Fe2Al3Si in P4mm by r2SCAN (remark: the magnetic order is undecided) -> net magnetization 0.17 μB/atom
Fe2Ge in P-62m by r2SCAN -> net magnetization 1.48 μB/atom
MnCo3Ga4 in P4/mmm by r2SCAN -> net magnetization 0.27 μB/atom
TiNb7 in Im-3m, cubic by r2SCAN (remark: the magnetic order is undecided) -> net magnetization 0.00 μB/atom
RhTi7Si8O28 in C2, monoclinic by r2SCAN+U (remark: the magnetic order is undecided) -> net magnetization 0.02 μB/atom
LuMoO4 in C2/c, monoclinic by r2SCAN+rVV10 -> net magnetization 0.00 μB/atom
TiTa4Nb4 in I4/mmm, tetragonal by r2SCAN+rVV10 -> net magnetization 0.00 μB/atom
CaRh2O4 in Pnma, orthorhombic by r2SCAN+rVV10 -> net magnetization 0.00 μB/atom
Rh2CuSn2 in Pmma, orthorhombic by r2SCAN+rVV10 -> net magnetization 0.00 μB/atom
ScSiS3 in P-31m, trigonal by r2SCAN -> net magnetization 0.00 μB/atom
CaGe4O9 in C2, monoclinic by r2SCAN -> net magnetization 0.00 μB/atom
KAuTl in Pnma, orthorhombic by r2SCAN -> net magnetization 0.00 μB/atom
Ag3Sb4Te8 in C2/m, monoclinic by r2SCAN+rVV10 -> net magnetization 0.00 μB/atom
MgFe3Cr8O16 in P-4m2, tetragonal by HSE06 (remark: the magnetic order is undecided) -> net magnetization 0.00 μB/atom
Tb2SiO5 in P21/c, monoclinic by r2SCAN (remark: 4f moments left out) -> net magnetization 0.00 μB/atom
Co6C13O12S2 in Cc, monoclinic by r2SCAN+rVV10 -> net magnetization 0.00 μB/atom